| Formula | System | Functional | Remark | Result |
|---|---|---|---|---|
| attack of H2O2 on the oxidized titanium nitride surface model TiF3-NHTi(OH)3 in water that cleaves Ti–N and leaves O–O intact | 3 further explicit waters, etchant at 1 mol/L, a path on which the metal first binds the new group | PBE0-D3(BJ)/SMD//B3LYP-D4 | this method missed its lab check; the metal has fewer neighbors than in many solids, so may react far more easily than its film; the metal may hold too few waters; ωB97M-V's barriers on metals are below measured ones; forms with a further bridge, which can be much lower, were left out | Gibbs energy barrier at 25 °C (largest rise from the reactants or any minimum reached first) 25.3 kJ/mol; log10 of the Eyring rate per bond in s⁻¹ (25 °C, 1 mol/L of etchant) 8.4 |
| cleavage of the Si-N bond of Si(NH2)2-NH in ring Si(NH2)2NH(SiH2NH), a cluster model of silicon nitride, by HF plus H3O⁺ in water | 3 further explicit waters, etchant at 1 mol/L, its parts already together, associative path | LC-ωPBE-D3(BJ)/SMD//B3LYP-D4 | this method missed its lab check; ωB97M-V's Si-N barriers are far below those from measured etch rates | Gibbs energy barrier at 25 °C (largest rise from the reactants or any minimum reached first, even off the path) 18.1 kJ/mol; log10 of the Eyring rate per bond in s⁻¹ (25 °C, 1 mol/L of preassociated etchant) 9.6 |
| H2SO5-induced oxidation in water of the Ge–Si linkage in a GeH2(OH)–SiH3 cluster representing SiGe | 3 further explicit waters, etchant at 1 mol/L, its parts already together, multistep oxidation | r2SCAN-D4/SMD//B3LYP-D4 | this method missed its lab check; ωB97M-V's barriers for Ge and SiGe are far above those from measured etch rates | Gibbs energy barrier at 25 °C (largest rise from the reactants or any minimum reached first) 66.8 kJ/mol; log10 of the Eyring rate per bond in s⁻¹ (25 °C, 1 mol/L of preassociated etchant) 1.1 |
| the aqueous cleavage of the Si-Si bond of SiF2-Si on an edge of a ten-atom cage cut from silicon and capped with H, as on a (100) face (a cluster model of silicon) by OH⁻ with N(CH3)4⁺ | 3 further explicit waters, etchant at 1 mol/L, its parts already together, an alternative to the lowest path found, associative path | ωB97M-V/SMD//B3LYP-D4 | this method missed its lab check; rough, as a constrained structure stands in for a saddle | Gibbs energy barrier at 25 °C (largest rise from the reactants or any minimum reached first) 39.9 kJ/mol |
| the aqueous cleavage of the Si-O bond of Si(OH)3-OH by acid hydrolysis with H3O⁺ | 6 further explicit waters, etchant at 1 mol/L, an alternative to the lowest path found, associative path | PBE0-D3(BJ)/SMD//B3LYP-D4 | this method missed its lab check; probably too high, as the hydronium must stay beside the bond | Gibbs energy barrier at 25 °C (largest rise from the reactants or any minimum reached first) 66.7 kJ/mol |
| the aqueous cleavage of the Si-O bond of Si(OH)2-O in the ring Si(OH)2O(SiH2O)2 (a cluster model of strained SiO2) by F⁻ with NH4⁺ | 3 further explicit waters, etchant at 1 mol/L, its parts already together, associative path | ωB97M-V/SMD//B3LYP-D4 | this method missed its lab check | Gibbs energy barrier at 25 °C (largest rise from the reactants or any minimum reached first) 46.6 kJ/mol; log10 of the Eyring rate per bond in s⁻¹ (25 °C, 1 mol/L of preassociated etchant) 4.6 |
| hydrolytic cleavage of the silicon–nitrogen bond of the SiCN model compound Si(OH)3-N(CH3)SiH3 by H2O in an aqueous medium | 3 further explicit waters, in pure water, associative path | ωB97M-V/C-PCM//B3LYP-D4 | this method missed its lab check; ωB97M-V's Si-N barriers are far below those from measured etch rates | Gibbs energy barrier at 25 °C (largest rise from the reactants or any minimum reached first) 90.4 kJ/mol; log10 of the Eyring rate per bond in s⁻¹ (25 °C, in pure water) -3.0 |
| aqueous-phase scission of the Si-C linkage by HF2⁻ in the Si(OH)3-CH3 cluster representing an organosilicate low-κ dielectric | no further explicit waters, etchant at 1 mol/L, associative path | DLPNO-CCSD(T)/CBS//B3LYP-D4 plus ωB97M-V/SMD solvation | this method missed its lab check; B3LYP-D4 and ωB97M-V disagree, so the saddle may be misplaced; with so few waters the barrier may be far off | Gibbs energy barrier at 25 °C (largest rise from the reactants or any minimum reached first) 143.7 kJ/mol; log10 of the Eyring rate per bond in s⁻¹ (25 °C, 1 mol/L of etchant) -12.4 |